cubic Laves phase Au₂Na(100) surface, Na-terminated, with 2 Au beneath and, on the other side, terminated by 2 Au, with Na beneath by r2SCAN meta-GGA => surface energy averaged over both terminations 0.78 J/m^2, mean direction-averaged surface stress (tensile positive) 0.7 N/m
Ca3NbO6 (space group P21/c), (10-2) surface, ending in CaO over O and, on the other side, ending in O over Ca by r2SCAN meta-GGA => surface energy averaged over both terminations 0.61 J/m^2, mean direction-averaged surface stress (tensile positive) 1.3 N/m
tetragonal Al₈Ge(100) surface (space group I4/mmm, no. 139), Al₂Ge-terminated, with 3 Al beneath and, on the other side, terminated by 3 Al, with 3 Al beneath by r2SCAN meta-GGA => surface energy averaged over both terminations 0.91 J/m^2, mean direction-averaged surface stress (tensile positive) 0.9 N/m
tetragonal Sc₄Se₃Si(001) surface (space group I4/mmm, no. 139), Sc-terminated, with 2 Se beneath and, on the other side, Sc₂SiSe-terminated, with Sc beneath by r2SCAN meta-GGA => surface energy averaged over both terminations 0.67 J/m^2, mean direction-averaged surface stress (tensile positive) 1.6 N/m